{"compound": "tetragonal La2Ru", "space_group": "P42/mnm, #136", "method": "r2SCAN meta-GGA", "La 5d PDOS per atom integrated over occupied states": 2.0, "La 5d-band center vs. EF (occupied states) [eV]": -1.72, "La 4f PDOS per atom integrated over occupied states": 0.2, "La 4f-band center vs. EF (occupied states) [eV]": -1.68, "Ru 4d PDOS per atom integrated over occupied states": 7.5, "Ru 4d-band center vs. EF (occupied states) [eV]": -1.97}
{"compound": "rhombohedral NiCo2MnTe6", "space_group": "R3, #146", "method": "r2SCAN meta-GGA", "orbital-resolved DOS at EF for Ni 3d (eV⁻¹ per Ni atom)": 0.28, "orbital-resolved DOS at EF for Co 3d (eV⁻¹ per Co atom)": 0.39, "orbital-resolved DOS at EF for Mn 3d (eV⁻¹ per Mn atom)": 0.22, "orbital-resolved DOS at EF for Te 5s (eV⁻¹ per Te atom)": 0.017, "orbital-resolved DOS at EF for Te 5p (eV⁻¹ per Te atom)": 0.36}
{"compound": "orthorhombic Y6Co2Ru", "space_group": "Immm, #71", "method": "r2SCAN meta-GGA", "calculated bandgap [eV]": 0.00}
{"compound": "monoclinic Y2GaSi2", "space_group": "C2/m, #12", "method": "r2SCAN meta-GGA", "orbital-resolved DOS at EF for Y 4d (eV⁻¹ per Y atom)": 0.63, "orbital-resolved DOS at EF for Ga 4s (eV⁻¹ per Ga atom)": 0.028, "orbital-resolved DOS at EF for Ga 4p (eV⁻¹ per Ga atom)": 0.12, "orbital-resolved DOS at EF for Si 3p (eV⁻¹ per Si atom)": 0.15}
{"compound": "orthorhombic Pu2F5", "space_group": "Ibam, #72", "method": "r2SCAN+U", "average Bader charge of Pu [e]": 2.04, "average Bader charge of F [e]": -0.82}
{"compound": "trigonal Mg2Pd3In", "space_group": "P-3m1, #164", "method": "r2SCAN meta-GGA", "plasma energy [eV]": 7.22, "root-mean-square Fermi velocity [×10⁵ m/s]": 9.55, "ρ0 × λ [×10⁻¹⁶ Ω m²]": 9.24, "smallest intraband plasma frequency [eV]": 7.11, "maximum Drude plasma frequency [eV]": 7.28, "resistivity–mean free path product along the best axis [×10⁻¹⁶ Ω m²]": 9.09}
{"compound": "hexagonal GdPdAl", "method": "r2SCAN meta-GGA", "compression modulus [GPa]": 97}
{"compound": "cubic perovskite PbGeO3", "method": "r2SCAN meta-GGA", "enthalpy of formation [eV per atom]": -1.47}